Computed values

In2Al2AsSb3 in P1, neutral Sb-on-As antisite, 32-atom cell, from the pure elements by DFT-PBEsol => E_f 0.3 eV
Na2MgZrSe4 in No. 10, neutral magnesium vacancy defect (VMg), 32-atom cell, chemical potentials of the pure elements by vdW-DF-C09 (remark: doubtful: it includes the strain energy of another functional's geometry) => E_f 4.6 eV
TaMo3S4Te4 in No. 6, neutral molybdenum-on-tellurium antisite (MoTe) (site 2 of 4), 24-atom cell, chemical potentials of the pure elements by PET-OMat-S (machine-learned potential) (remark: doubtful: it includes the strain energy of another functional's geometry) => E_f 3.6 eV
HfTiSe2Te2 in No. 164, neutral tellurium vacancy defect (VTe), 54-atom cell, chemical potentials of the pure elements by HSE06+D3(BJ) (remark: doubtful: it includes the strain energy of another functional's geometry) => E_f 3.4 eV
Y5Ga2Sn in No. 69, neutral gallium vacancy defect (VGa), 32-atom cell, chemical potentials of the pure elements by DFT-HSE06 (remark: doubtful: it includes the strain energy of another functional's geometry) => E_f 2.6 eV
K2S2O5 in No. 11, neutral oxygen vacancy defect (VO) (site 1 of 3), 36-atom cell, chemical potentials of the pure elements by DFT-PBEsol => E_f 2.8 eV
Sc2IrPd3Si4 in P-4m2, neutral Ir vacancy, 40-atom cell, from the pure elements by DFT-r2SCAN => E_f 2.6 eV
HfGe3O8 in No. 12, neutral hydrogen in an interstitial position (H_i), 36-atom cell, chemical potentials of the pure elements by DFT-r2SCAN => E_f 1.7 eV
In7GaTe8 in No. 5, neutral indium vacancy defect (VIn) (site 4 of 5), 32-atom cell, chemical potentials of the pure elements by MACE-MPA-0 (machine-learned potential) => E_f 0.3 eV
Ti3Ga5 in No. 47, neutral gallium vacancy defect (VGa) (site 4 of 4), Ga-rich limit, 32-atom supercell by PET-OMAD-S (machine-learned potential) => E_f 1.8 eV
Nb4IrPd3Si4 in Pm, neutral Si vacancy (site 4 of 4), 24-atom cell, from the pure elements by PET-OMat-S (machine-learned potential) => E_f 3.1 eV
PtGe2 in No. 2, neutral platinum vacancy defect (VPt), Ge-rich limit, 36-atom supercell by optB88-vdW (remark: doubtful: it includes the strain energy of another functional's geometry) => E_f 1.4 eV